{"compound": "ZnAl", "space_group": "R-3m", "method": "PBE+D3", "remark": "doubtful: it includes the strain energy of another functional's geometry", "heat of formation [eV/atom]": -0.02}
{"compound": "TiV2MoO8", "space_group": "P-1", "method": "RPBE", "remark": "doubtful: it includes the strain energy of another functional's geometry", "heat of formation [eV/atom]": -2.19}
{"compound": "PbSeO3", "space_group": "P21/m", "method": "SevenNet-l3i5 (machine-learned potential)", "heat of formation [eV/atom]": -1.04, "experiment": "formation enthalpy = -537.6 kJ/mol, or -1.114 eV/atom (monoclinic, 298 K)"}
{"compound": "Y2ScAlN4", "space_group": "Cm", "method": "GGA-PBE", "heat of formation [eV/atom]": -1.40}
{"compound": "In3P2As", "space_group": "Cm", "method": "LDA", "remark": "doubtful: it includes the strain energy of another functional's geometry", "heat of formation [eV/atom]": -0.20}
{"compound": "CSi7", "space_group": "Pm", "method": "rSCAN", "remark": "doubtful: it includes the strain energy of another functional's geometry", "heat of formation [eV/atom]": 0.16}
{"compound": "GaB5Sb2As4", "space_group": "Cm", "method": "GGA-PBE", "heat of formation [eV/atom]": 0.20}
{"compound": "Ge2Si", "space_group": "C2/m", "method": "GGA-PBE", "remark": "doubtful: it includes the strain energy of another functional's geometry", "heat of formation [eV/atom]": 0.03}